Calculated properties

Q: What does ωB97M-V//r2SCAN+rVV10 give for the reaction Hf* + 4 F* + H(Me2amd)(g) → HfF3(Me2amd)(g) + HF(g) (Me2amd = N,N'-dimethylacetamidinate) at the added Hf atom (originally bonded to 6 F) on HfF$_{4}$(100) with one added HfF$_{4}$ unit (1.52 nm² surface cell) (remark: r2SCAN+rVV10 missed its lab check on which materials etch)?
A: The overall reaction energy per removed atom is 2.31 eV.

Q: What does HSE06-D3(BJ)//r2SCAN+rVV10 give for the reaction Zn* + 2 HCl(g) + 2 PEt3(g) → Zn vacancy holding 2 H + ZnCl2(PEt3)2(g) at a top Zn atom (originally bonded to 3 O) on adsorbate-free wurtzite ZnO(10$\bar{1}$0) (1.34 nm² surface cell) (remark: not checked against measurements)?
A: The overall reaction energy per removed atom is -3.61 eV.

Q: What does rev-vdW-DF2//r2SCAN+rVV10 give for the etch reaction SnF4(s) + Hhfac(g) → SnF3(hfac)(g) + HF(g) of periodic bulk crystal of SnF$_{4}$ in I4/mmm (remark: only r2SCAN+rVV10 has a lab check's verdict)?
A: The overall reaction energy per removed atom is 1.38 eV.

Task: estimate the ωB97M-V//r2SCAN+rVV10 result for the reaction Mg* + 2 F* + 2 HCl(g) → Mg vacancy + MgCl2(g) + 2 HF(g) at a top Mg atom (originally bonded to 5 F) on (110) facet of MgF$_{2}$ (1.58 nm² surface cell) (remark: r2SCAN+rVV10 missed its lab check on which materials etch).
Answer: overall reaction energy per removed atom 5.54 eV

Task: estimate the HSE06-D3(BJ)//r2SCAN+rVV10 result for the reaction Mg* + 2 HCl(g) + TMEDA(g) → Mg vacancy holding 2 H + MgCl2(TMEDA)(g) (TMEDA = tetramethylethylenediamine) at a top Mg atom (originally bonded to 5 O) on pristine MgO(100) surface (1.41 nm² surface cell) (remark: not checked against measurements).
Answer: overall reaction energy per removed atom -1.09 eV

Task: estimate the RPBE//r2SCAN+rVV10 result for the reaction La* + 3 F* + 3 H2(g) → La vacancy + LaH3(g) + 3 HF(g) at a top La atom (originally bonded to 9 F) on (0001) facet of LaF$_{3}$ (1.33 nm² surface cell) (remark: r2SCAN+rVV10 missed its lab check on which materials etch).
Answer: overall reaction energy per removed atom 10.41 eV

Task: estimate the r2SCAN+rVV10 result for the reaction Al* + 3 Hacac(g) → Al vacancy holding 3 H + Al(acac)3(g) at a top Al atom (originally bonded to 3 O) on a-Al$_{2}$O$_{3}$ surface, no adsorbates (1.11 nm² surface cell) (remark: this method missed its lab check on which materials etch; one patch of a glass that a learned potential made).
Answer: overall reaction energy per removed atom -3.95 eV

Task: estimate the rev-vdW-DF2//r2SCAN+rVV10 result for the reaction Zr* + 4 F* + Ga(NMe2)3(g) → ZrF3(NMe2)(g) + GaF(NMe2)2(g) at the added Zr atom (originally bonded to 6 F) on β-ZrF$_{4}$(100) bearing one additional ZrF$_{4}$ unit (1.54 nm² surface cell) (remark: r2SCAN+rVV10 missed its lab check on which materials etch).
Answer: overall reaction energy per removed atom 1.73 eV

Task: estimate the rev-vdW-DF2//r2SCAN+rVV10 result for the reaction Al* + 3 F* + 3 Zn(C2H5)2(g) → Al vacancy + Al(C2H5)3(g) + 3 ZnF(C2H5)(g) at a top Al atom (originally bonded to 5 F) on amorphous AlF3 (1.39 nm² cell) (remark: r2SCAN+rVV10 missed its lab check on which materials etch; one site of one small amorphous model).
Answer: overall reaction energy per removed atom 5.88 eV

Q: What does RPBE//r2SCAN+rVV10 give for the reaction Ti* + 4 F* + 4 Hhfac(g) → Ti vacancy + Ti(hfac)4(g) + 4 HF(g) at a top Ti atom (originally bonded to 4 O and 2 F) on anatase TiO$_{2}$(101) fluorinated to 10.3 F per nm² (1.16 nm² surface cell) (remark: r2SCAN+rVV10 missed its lab check on which materials etch)?
A: The overall reaction energy per removed atom is 3.87 eV.

Q: What does r2SCAN+rVV10 give for the reaction Co* + 2 Cl* + 2 CH4(g) → Co(CH3)2(g) + 2 HCl(g) at the added Co atom (originally bonded to 4 Cl) on CoCl$_{2}$(10$\bar{1}$4) with one added CoCl$_{2}$ unit (1.49 nm² surface cell) (remark: this method missed its lab check on which materials etch)?
A: The overall reaction energy per removed atom is 5.42 eV.

Q: What does rev-vdW-DF2//r2SCAN+rVV10 give for the reaction Hf* + 4 F* + 3 Si(CH3)3(OCH3)(g) → Hf vacancy + HfF(OCH3)3(g) + 3 SiF(CH3)3(g) at a top Hf atom (originally bonded to 6 F) on (100) facet of HfF$_{4}$ (1.52 nm² surface cell) (remark: r2SCAN+rVV10 missed its lab check on which materials etch)?
A: The overall reaction energy per removed atom is 2.42 eV.

Task: estimate the HSE06-D3(BJ)//r2SCAN+rVV10 result for the reaction Hf* + 4 F* + HBr(g) → Hf vacancy + HfF3Br(g) + HF(g) at a top Hf atom (originally bonded to already come out onto the surface, 6.3 Å from its site, and has 6 F) on F-covered monoclinic HfO$_{2}$($\bar{1}$11), 18.3 F atoms/nm² (with surface reconstruction, 1.31 nm² surface cell) (remark: r2SCAN+rVV10 missed its lab check on which materials etch; the surface has many rebuilt forms, and lower ones may exist; the surface is metastable, as it has a lower form).
Answer: overall reaction energy per removed atom 2.75 eV

Task: estimate the ωB97M-V//r2SCAN+rVV10 result for the reaction Sc* + 3 F* + 3 HI(g) → Sc vacancy + ScI3(g) + 3 HF(g) at a top Sc atom (originally bonded to 5 F) on ScF$_{3}$(100) surface at its five-coordinated site (1.62 nm² surface cell) (remark: r2SCAN+rVV10 missed its lab check on which materials etch; the vacancy's form may be peculiar to r2SCAN+rVV10).
Answer: overall reaction energy per removed atom 6.19 eV

Q: What does rev-vdW-DF2//r2SCAN+rVV10 give for the etch reaction GaF3(s) + 2 Hhfac(g) → GaF(hfac)2(g) + 2 HF(g) of periodic bulk crystal of GaF$_{3}$ in R-3c (remark: only r2SCAN+rVV10 has a lab check's verdict)?
A: The overall reaction energy per removed atom is 1.43 eV.

Task: estimate the ωB97M-V//r2SCAN+rVV10 result for the reaction Y* + 3 F* + TMEDA(g) → Y vacancy + YF3(TMEDA)(g) (TMEDA = tetramethylethylenediamine) at a top Y atom (originally bonded to 8 F) on YF3(010) (1.66 nm² cell) (remark: not checked against measurements).
Answer: overall reaction energy per removed atom 4.34 eV